Calculated properties

1. LiScPdSn (F4̄3m): PBEsol+DMFT largest long-lived d-shell local moment in the paramagnetic state 0.008 Bohr magnetons, max. d-shell μ_inst 0.724 Bohr magnetons
2. WPd3 (I4/mmm), Li substituting for Pd (site 2 of 2), 16.7% Li: PBEsol+DMFT largest long-lived d-shell local moment in the paramagnetic state 0.029 Bohr magnetons, max. d-shell μ_inst 0.819 Bohr magnetons
3. Rh₄Co (I4/m), (110) facet, film thickness 12.5 Å: PBEsol+DMFT largest long-lived d-shell local moment in the paramagnetic state 1.250 Bohr magnetons, max. d-shell μ_inst 1.830 Bohr magnetons, mass enhancement m*/m 1.863
4. Fe₃Al (P6₃/mmc), (101̄1) facet, film thickness 9.0 Å: PBEsol+DMFT largest long-lived d-shell local moment in the paramagnetic state 2.314 Bohr magnetons, max. d-shell μ_inst 2.609 Bohr magnetons, mass enhancement m*/m 4.449